CH3CH2CH3/Pt(111) adsorption system by detailed balance with unit sticking on rev-vdW-DF2 (remark: this method missed its lab check on binding energies) → log10 of the desorption rate constant in s⁻¹ (200 °C) 10.9, log10 of the desorption rate constant in s⁻¹ (300 °C) 11.6, log10 of the desorption rate constant in s⁻¹ (400 °C) 12.0